According to r2SCAN meta-GGA, Ba2PtIn (No. 38) has a formation energy of -0.65 eV/atom. According to r2SCAN meta-GGA, Ag2PdF7 (C2/c) has a formation energy of -1.35 eV/atom. According to r2SCAN meta-GGA, BaLaTcN4 (No. 11) has a formation energy of -0.99 eV/atom. At the r2SCAN meta-GGA level, YCo2Sb2 (No. 139) shows a formation energy of -0.36 eV/atom.